DFT results

Crystal & Space group & System & Functional & Remark & Result \\
\hline
(101̄1)-oriented WSc₂Ba₃O₉ surface & #164 & terminated by half a layer of BaO over ScO₂ & DFT-r2SCAN & - & surface energy 1.34 J m-2 \\
In2S3 & R-3c & (10-11) surface, ending in S over In, from the bulk band edges & DFT-r2SCAN & - & valence band maximum below the vacuum level 6.86 eV \\
monoclinic hafnium oxide & - & interstitial F complexed with N replacing O (Fᵢ–N_{O}) & PBE0 & N_O–F_i can rearrange into a lower defect; F_i can rearrange into a lower defect & binding energy Eb for (N_{O}-Fᵢ)⁻² formed from N_{O}⁻¹ + Fᵢ⁻¹ (> 0 is attractive) -0.12 eV \\
CuBiGdO₄ & #107 & - & r2SCAN+rVV10 & - & calculated E_gap 0.26 eV \\
2H-tungsten disulfide & - & interstitial Cu (Cuᵢ) & r2SCAN+rVV10 with HSE06 band edges & - & (+1/0) thermodynamic transition level above the valence band edge 1.50 eV; (+1/0) thermodynamic transition level below the conduction band edge 0.08 eV \\
(110)-oriented Na₂SrMgP₂O₈ surface & #15 & terminated by O (out of NaPO₂) over O, NaPO, NaPO (out of NaPO₂) and O, from the bulk band edges & DFT-r2SCAN & - & EA 1.14 eV \\
(201̄)-oriented RuNiCa₂O₆ surface & #12 & terminated by half a layer of O over half a layer of Ru, half a layer of O and Ca & DFT-r2SCAN & - & outward relaxation of surface O atoms relative to the slab center -0.14 angstrom \\
Sr2CaO3 & P-3m1 & N on O's site, site 2d at 1/3 2/3 0.85 & r2SCAN with HSE06 band edges & - & (0/−1) thermodynamic transition level above the valence band edge 2.54 eV; (0/−1) thermodynamic transition level below the conduction band edge 2.33 eV \\